Computed values

Q: What does r2SCAN give for HgCd4SSe4 (space group No. 160) (remark: without LO-TO splitting)?
A: The highest-frequency Γ mode without LO–TO splitting is 274 1/cm.